| Compound | Case | Functional | Remark | Zn 2p core-level binding energy shift relative to the Zn average in the defect-free film [eV] |
|---|---|---|---|---|
| amorphous InGaZnO4 (cooled at 3 K/ps) | Zn atom (with a share of the trapped electrons; neighbours O at 1.95, 1.96 and 2.10 Å; nearest metal In at 2.49 Å; 3.08 Å from the defect) at interstitial H (charge -1; as a hydroxyl; nearest metals Ga at 2.3 Å, Zn at 2.5 Å, Zn at 2.6 Å, In at 3.0 Å and Zn at 3.1 Å) | LAK ΔSCF on r2SCAN geometries | not checked against measurements; a learned potential made the glass; it may ionize in a larger cell; metals trap two of the electrons, and in HSE06 such forms are almost never as stable as charge +1; without the cell's charged background, about 0.2 eV higher per unit of positive charge | -0.13 |